Q: What does r2SCAN+rVV10 give for FeIn2S4 [I-42m]?
A: The VBM-referenced center of mass of the occupied S 3p partial DOS is -3.43 eV.

Task: estimate the r2SCAN result for LaPtSi3 [I4mm].
Answer: La-5d N(EF) per eV per La atom 0.23, La-4f N(EF) per eV per La atom 0.098, Pt-5d N(EF) per eV per Pt atom 0.13 and Si-3p N(EF) per eV per Si atom 0.19

Q: What does r2SCAN give for WMoNiRu [Pmmm]?
A: The interband contribution to ε2 at 3 eV is 28 and the interband contribution to ε2 at 5 eV is 15.

Task: estimate the r2SCAN result for CrHf3S6 [R-3].
Answer: ⟨V_Bader⟩(Cr) 11.5 Å^3, ⟨V_Bader⟩(Hf) 12.5 Å^3 and ⟨V_Bader⟩(S) 25.6 Å^3

Task: estimate the r2SCAN+U result for Cs2Cu3CoF12 [P1].
Answer: F 2p orbital occupancy per atom 5.7 and VBM-referenced center of mass of the occupied F 2p partial DOS -3.30 eV

Q: What does r2SCAN give for Zr4Zn2S [C2/m]?
A: The stiffness coefficient c11 is 134 GPa, the stiffness coefficient c12 is 109 GPa, the stiffness coefficient c13 is 78.0 GPa, the stiffness coefficient c22 is 159 GPa, the stiffness coefficient c23 is 103 GPa and the stiffness coefficient c33 is 200 GPa.

Q: What does r2SCAN give for CoTeSe2 [C2/m]?
A: The E_f is -0.15 eV per atom.

Task: estimate the r2SCAN result for AsO2 [C2/c].
Answer: As 4s orbital occupancy per atom 1.1, VBM-referenced center of mass of the occupied As 4s partial DOS -8.20 eV, As 4p orbital occupancy per atom 1.4, VBM-referenced center of mass of the occupied As 4p partial DOS -5.26 eV, O 2p orbital occupancy per atom 4.9 and VBM-referenced center of mass of the occupied O 2p partial DOS -3.29 eV